At the DFT (r2SCAN) level, the 19 non-hydroxyl O atoms (those within 4 Å of the defect) at an O vacancy holding two H (charge +2; as one H on metal and a hydroxyl; the missing O was bonded to 2 In, 1 Ga and 1 Zn; nearest metals In at 2.2 Å, Zn at 2.2 Å, In at 2.3 Å, Ga at 2.3 Å and In at 3.4 Å) in amorphous In-Ga-Zn oxide (In:Ga:Zn = 5:1:3) (remark: not checked against measurements; a learned potential made the glass; without the cell's charged background, about 0.2 eV higher per unit of positive charge) shows a mean initial-state O 1s binding-energy shift (relative to the same atoms without the defect) of 0.20 eV. At the r2SCAN+rVV10 level, Y- and Mo-codoped o-HfO2 (Pca2₁), Y at 6.25% and Mo at 3.12% of the cation sublattice (stress-free, one quasi-random Hf29Y2MoO64 cell, single domain, axis 1 the long one and 3 along the polarization as counted from fluorite) (remark: not checked against measurements) shows an elastic constant C44 of 94 GPa, an elastic constant C55 of 92 GPa and an elastic constant C66 of 132 GPa. According to r2SCAN ΔSCF, Ta replacing Hf paired with an O monovacancy in HfZrO4 in Pc (polar orthorhombic phase, Hf and Zr in alternate (001) planes, charge +3, on the O site with 2 Hf at 2.13 to 2.25 Å and 2 Zr at 2.13 to 2.26 Å, atom: Ta with 6 O at 1.90 to 2.18 Å, part of the defect) (remark: such values missed their lab check, which had only other elements; the frozen core may make Ta's shifts 10 to 20% too large) has a core-level Ta 4f binding-energy shift (relative to Ta on Hf's site at charge +1) of -0.03 eV, an initial-state part of the Ta 4f shift (relative to Ta on Hf's site at charge +1) of -0.14 eV and a final-state (screening) part of the Ta 4f shift (relative to Ta on Hf's site at charge +1) of 0.11 eV. At the r2SCAN-D4/SMD//B3LYP-D4 level, the cleavage of the Ge-O bond in GeF3-OSi(OH)3 (a model cluster for Ge silicate) by aqueous HF (3 further explicit waters, etchant at 1 mol/L, associative path) (remark: this method missed its lab check) shows a Gibbs energy barrier at 25 °C (largest rise from the reactants or any minimum reached first) of 44.1 kJ/mol and a log10 of the Eyring rate per bond in s⁻¹ (25 °C, 1 mol/L of etchant) of 5.1. At the optB86b-vdW level, the HfSe2(1L)/In2Te3(1L) stack (polar In2Te3, α-In2Se3 prototype) (2×2 on √3×√3 cells, rotated by 30°, the polar layer strained to fit, the polar layer's dipole away from HfSe2, which lies on its sixfold side) (remark: not checked against measurements) shows a valence band offset (HfSe2's edge minus the polar layer's) of 0.023 eV, a valence band edge of HfSe2 relative to the vacuum below the polar layer of -4.686 eV, a conduction band offset (HfSe2's edge minus the polar layer's) of -0.157 eV and a conduction band edge of HfSe2 relative to the vacuum below the polar layer of -4.214 eV. At the hybrid DFT (HSE06) level, C replacing O paired with an O monovacancy in beta-Ga2O3 (charge -1, spin 1/2, on the O site with 3 Ga at a mean 1.91 Å and the O site with 4 Ga at a mean 2.01 Å, about Cs symmetry, nucleus: O with 4 Ga at 1.89 to 2.06 Å, 1.89 Å from the atom with the most spin) (remark: this charge is never the stable one) shows a net p spin on the atom (in its PAW sphere) of 0.041 electrons. At the rev-vdW-DF2 level, the band of the Hf-O stretch of OH bonded to Hf (one mode per cell) at the reacting site after the step O-H* + O-Hf(OH)3* → (O)2Hf(OH)2* + H2O (earlier: HfCl4 binds at O-H and loses Cl as HCl, then H2O replaces the grafted group's Cl with OH, releasing HCl (three times)) on hydroxylated α-Al2O3(0001), with 15.3 bridging OH per nm² (1.4 nm² cell) (remark: not checked against measurements; the product may have lower forms) shows an infrared intensity (per cell, field normal to the surface) of 0.0 km/mol. According to optB88-vdW//rev-vdW-DF2, the reaction Rh(EtCp)(chd)* → Rh(chd)* + (EtCp)* on Rh(211) precovered with 1.1 (EtCp) per nm² (1.78 nm² cell, chd: 1,3-cyclohexadiene) (remark: the same calculation in rev-vdW-DF2 missed its lab check on clean surfaces' barriers; DFT didn't follow the whole path) has an energy of the transition state relative to the gas-phase reactant of -3.14 eV.